Computed values

AcPt2Tl (space group #194) / DFT-r2SCAN / heat of formation: -0.8 eV/atom